GaAs with 1×10¹³ cm⁻³ Si at +0.35% strain by VASP (r²SCAN) => BE 25.0 meV, root-mean-square radius √⟨r²⟩ 3.87 nm, carrier freezeout temperature (T_fo) 32.8 K
Ge-doped GaAs (3×10¹⁶ cm⁻³) under +0.6% strain by VASP (r²SCAN) => BE 24.7 meV, root-mean-square radius √⟨r²⟩ 3.82 nm, carrier freezeout temperature (T_fo) 103 K
InP with 1.1×10¹⁵ cm⁻³ Zn at +0.51% strain by VASP (r²SCAN) => BE 39.0 meV, root-mean-square radius √⟨r²⟩ 2.60 nm, carrier freezeout temperature (T_fo) 74.2 K
Mg-doped GaP (5×10¹⁶ cm⁻³) under +0.6% strain by VASP (PBEsol) => BE 42.7 meV, root-mean-square radius √⟨r²⟩ 2.61 nm, carrier freezeout temperature (T_fo) 142 K